formula & case & theory & remark & result \\
\hline
a 5-atom Mo cluster on monolayer 1T-SnS2 & lowest form found, unreacted with the surface & PBEsol & the same calculation in r2SCAN+rVV10 missed its lab check; a much lower form may have been missed; a larger cell may hold a lower, longer shape; rests on an intact structure that is metastable against reacting with the surface & binding energy per atom against isolated adatoms (positive if bound) 0.16 eV; energy to detach one atom as an isolated adatom -0.64 eV; energy per atom relative to the bulk metal 1.95 eV; binding energy per atom against free atoms (positive if bound) 5.17 eV \\
5-atom In cluster on clean W$_2$N(001) in the tetragonal β-Mo$_2$N structure type & lowest form found, unreacted with the surface & r²SCAN+rVV10 & this method missed its lab check; the program warned about an electronic state; the slab's magnetism may be an artefact; the surface is metastable, as it has a lower form & binding energy per atom against isolated adatoms (positive if bound) 0.02 eV; energy to detach one atom as an isolated adatom 0.03 eV; binding energy per atom against free atoms (positive if bound) 3.53 eV; energy to split into adsorbed clusters of 3 and 2 atoms 0.29 eV \\
Ir_2 on one layer of hexagonal BN (h-BN) & lowest form found, unreacted with the surface & rev-vdW-DF2 & the same calculation in r2SCAN+rVV10 missed its lab check & binding energy per atom against isolated adatoms (positive if bound) 1.95 eV; energy to detach one atom as an isolated adatom 3.90 eV; energy per atom relative to the bulk metal 4.75 eV; binding energy per atom against free atoms (positive if bound) 2.96 eV \\
a 2-atom Rh cluster on bare rutile TiO2(110) & lowest form found, unreacted with the surface & r²SCAN+rVV10 & this method missed its lab check; depends on the slab's thickness & binding energy per atom against isolated adatoms (positive if bound) 0.63 eV; energy to detach one atom as an isolated adatom 1.27 eV; energy per atom relative to the bulk metal 2.51 eV; binding energy per atom against free atoms (positive if bound) 3.28 eV \\
Cu6 adsorbed on NH$_2$-terminated α-cristobalite SiO$_2$(101) with 4.9 groups per nm² & lowest form found, unreacted with the surface & rev-vdW-DF2 & the same calculation in r2SCAN+rVV10 missed its lab check; may include a change of the surface itself; the surface is metastable, as it has a lower form & binding energy per atom against isolated adatoms (positive if bound) 1.41 eV; energy to detach one atom as an isolated adatom 2.01 eV; energy per atom relative to the bulk metal 1.41 eV; binding energy per atom against free atoms (positive if bound) 2.19 eV; energy to split into adsorbed clusters of 4 and 2 atoms 1.36 eV; energy to split into adsorbed clusters of 3 and 3 atoms 1.98 eV \\
2-atom Rh cluster on β-Si3N4(0001) with 6.0 Si-H and 6.0 NH per nm² & lowest form found, including any reaction with the surface & r²SCAN+rVV10 & this method missed its lab check; it reacts with the surface, and a lower structure may well be missing & binding energy per atom against isolated adatoms (positive if bound) 0.61 eV; energy per atom relative to the bulk metal 2.13 eV; binding energy per atom against free atoms (positive if bound) 3.66 eV \\
cluster of 4 silver atoms on an octahedrally coordinated (1T) HfS$_2$ monolayer & lowest form found, unreacted with the surface & PBEsol & the same calculation in r2SCAN+rVV10 missed its lab check & binding energy per atom against isolated adatoms (positive if bound) 0.31 eV; energy to detach one atom as an isolated adatom 0.50 eV; energy per atom relative to the bulk metal 1.08 eV; binding energy per atom against free atoms (positive if bound) 2.01 eV; energy to split into adsorbed clusters of 2 and 2 atoms 1.78 eV \\
cluster of 4 Cu atoms on Cu(100) & lowest form found, unreacted with the surface & r²SCAN+rVV10 & this method missed its lab check; a larger cell may hold a lower, longer shape & binding energy per atom against isolated adatoms (positive if bound) 0.34 eV; energy to detach one atom as an isolated adatom 0.54 eV; energy per atom relative to the bulk metal 0.39 eV; binding energy per atom against free atoms (positive if bound) 3.75 eV; energy to split into adsorbed clusters of 2 and 2 atoms 0.61 eV \\
Al6/Rh(111) & lowest form found, unreacted with the surface & PBEsol & the same calculation in r2SCAN+rVV10 missed its lab check; a larger cell may hold a lower, longer shape & binding energy per atom against isolated adatoms (positive if bound) 0.22 eV; energy to detach one atom as an isolated adatom 0.42 eV; energy per atom relative to the bulk metal -1.17 eV; binding energy per atom against free atoms (positive if bound) 4.98 eV; energy to split into adsorbed clusters of 4 and 2 atoms 0.68 eV; energy to split into adsorbed clusters of 3 and 3 atoms 0.39 eV \\
Ru3/Mo(110) & lowest form found, unreacted with the surface & r²SCAN+rVV10 & this method missed its lab check & binding energy per atom against isolated adatoms (positive if bound) 0.06 eV; energy to detach one atom as an isolated adatom 0.21 eV; energy per atom relative to the bulk metal 0.40 eV; binding energy per atom against free atoms (positive if bound) 6.27 eV \\
adsorbed ruthenium cluster of 6 atoms on single-layer WSe$_2$ & lowest form found, unreacted with the surface & rev-vdW-DF2 & the same calculation in r2SCAN+rVV10 missed its lab check; its magnetic state differs between methods & binding energy per atom against isolated adatoms (positive if bound) 1.77 eV; energy to detach one atom as an isolated adatom 2.22 eV; energy per atom relative to the bulk metal 2.88 eV; binding energy per atom against free atoms (positive if bound) 4.28 eV; energy to split into adsorbed clusters of 3 and 3 atoms 4.24 eV \\
a 3-atom Mo cluster on Al(111) & lowest form found, unreacted with the surface & RPBE & the same calculation in r2SCAN+rVV10 missed its lab check; rests on an intact structure that is metastable against reacting with the surface & binding energy per atom against isolated adatoms (positive if bound) 1.22 eV; energy to detach one atom as an isolated adatom 1.86 eV; energy per atom relative to the bulk metal 1.78 eV; binding energy per atom against free atoms (positive if bound) 3.88 eV \\
Ag cluster of 4 atoms on the hydroxylated α-Al$_2$O$_3$(0001) surface, with 15.3 bridging OH per nm² & lowest form found, unreacted with the surface & PBEsol & the same calculation in r2SCAN+rVV10 missed its lab check & binding energy per atom against isolated adatoms (positive if bound) 1.20 eV; energy to detach one atom as an isolated adatom 1.94 eV; energy per atom relative to the bulk metal 1.44 eV; binding energy per atom against free atoms (positive if bound) 1.65 eV; energy to split into adsorbed clusters of 2 and 2 atoms 0.96 eV \\
Ag2/Ru(0001) & lowest form found, unreacted with the surface & RPBE & the same calculation in r2SCAN+rVV10 missed its lab check & binding energy per atom against isolated adatoms (positive if bound) 0.01 eV; energy to detach one atom as an isolated adatom 0.03 eV; energy per atom relative to the bulk metal -0.14 eV; binding energy per atom against free atoms (positive if bound) 2.16 eV \\
cluster of 6 Mo atoms on the clean Ta termination of θ-TaN(0001) & lowest form found, unreacted with the surface & r²SCAN+rVV10 & this method missed its lab check; a larger cell may hold a lower, longer shape; the program warned about an electronic state; the slab's magnetism may be an artefact & binding energy per atom against isolated adatoms (positive if bound) 0.41 eV; energy to detach one atom as an isolated adatom 0.54 eV; energy per atom relative to the bulk metal 0.60 eV; binding energy per atom against free atoms (positive if bound) 5.39 eV; energy to split into adsorbed clusters of 4 and 2 atoms 0.03 eV; energy to split into adsorbed clusters of 3 and 3 atoms 0.44 eV \\
Ir4/Co(0001) & lowest form found, unreacted with the surface & RPBE & the same calculation in r2SCAN+rVV10 missed its lab check; a larger cell may hold a lower, longer shape; rests on an intact structure that is metastable against reacting with the surface & binding energy per atom against isolated adatoms (positive if bound) 0.47 eV; energy to detach one atom as an isolated adatom 0.85 eV; energy per atom relative to the bulk metal 1.08 eV; binding energy per atom against free atoms (positive if bound) 5.45 eV; energy to split into adsorbed clusters of 2 and 2 atoms 1.24 eV \\